{"formula": "Y solute at the Σ5(210)[001] STGB in bcc Mo", "case": "areal solute density 1/0.89 nm⁻²", "xc": "RPBE", "remark": "the same calculation in r2SCAN missed its lab check", "segregation energy at the preferred site with respect to the substitutional position in bulk Mo (negative = exothermic) [eV]": -1.42}